[Ga(C₅H₇O₂)₂(H₂O)₂]⁺(aq), octahedral, singlet, ligand bound by 4 carbonyl O; ligand, in any protonation state: acetylacetonate / B3LYP-D4/C-PCM with no outer waters / largest harmonic vibrational wave number ν̃ 3805 cm-1
an SnS-type monolayer of SnSiSSe (Si and S above, Sn and Se below), relaxed from a polar start / DFT (LDA) (remark: not checked against measurements; the polarization's branch is taken from another method; another form is lower than the polar one) / in-plane dipole moment per unit area (2D polarization) 459 pC/m / effective charge per metal atom averaged over the polar displacement 4.5 e